unsupported (001) nanosheet comprising 6 cationic layers of t-ZrO$_{2}$ (P42/nmc), Miller indices refer to a 3.6 × 3.6 × 5.2 Å cell, 1 O per 26 Å² cell on each surface replaced by 2 Cl each by HSE06 on r2SCAN+rVV10 geometries (remark: not checked against measurements; the bare film is only metastable; it may have no barrier to the lower form; only metastable) => energy change from the bare film (per O replaced by 2 Cl, taking up HCl and giving off H2O, negative if favorable) -0.168 eV, change in ionisation energy from the bare film (from the bulk band edge, mean of both faces) 1.32 eV